Simulation summary

Be4La2YScO10 in P1, -3% uniaxial strain along [001] | DFT-PBEsol | longest distance from O to its first shell of neighbours 1.696 Å | mean transverse strain 0.591 %
InGa2AlO6 in Cm, +1.5% biaxial strain in the (010) plane | DFT-PBEsol | longest distance from O to its first shell of neighbours 2.160 Å | strain normal to the (010) plane -0.867 %
monoclinic Al2Ga2GeO8 in Cm, monoclinic, -1% [001] uniaxial strain | DFT-PBEsol | longest distance from O to its first shell of neighbours 2.049 Å | mean transverse strain 0.361 %
monoclinic HfZrSiO6 in P2, monoclinic, at 0.5 gigapascals | DFT-PBEsol | longest distance from O to its first shell of neighbours 1.945 Å | change in volume -0.603 %
SrCaRu2O6 in Amm2, +1.6% uniaxial strain along [001] | DFT-PBEsol | longest distance from O to its first shell of neighbours 2.032 Å | mean transverse strain -0.404 %
monoclinic Ti3Ba3O8 in C2/m, monoclinic, +2% [100] uniaxial strain | DFT-PBE | longest distance from O to its first shell of neighbours 2.085 Å | mean transverse strain -0.422 %
thortveitite-type Y2Si2O7, +0.8% [001] uniaxial strain | DFT-PBE | longest distance from O to its first shell of neighbours 1.651 Å | mean transverse strain -0.263 %
orthorhombic CuSrO2 in Cmcm, orthorhombic, -1% biaxial strain parallel to (001) | DFT-PBE | longest distance from O to its first shell of neighbours 2.010 Å
monoclinic Ta2ScLuO8 in P2, monoclinic, -2% [001] uniaxial strain | DFT-PBEsol | longest distance from O to its first shell of neighbours 2.255 Å | mean transverse strain 0.624 %
orthorhombic GeSiO4 in Cmmm, orthorhombic | DFT-PBE | longest distance from O to its first shell of neighbours 1.954 Å
monoclinic CdSn2CaO4 in Pm, monoclinic, at 3 gigapascals | DFT (LDA) | longest distance from O to its first shell of neighbours 2.797 Å | change in volume -4.926 %
HfO2 in C2/m, -0.8% biaxial strain in the (100) plane | DFT-r2SCAN | longest distance from O to its first shell of neighbours 2.212 Å | strain normal to the (100) plane 0.820 %